{"compound": "Lu2W2C3", "space_group": "No. 12", "method": "r2SCAN", "mean distance d_avg of the 4 nearest atoms from the W site [Å]": 2.090}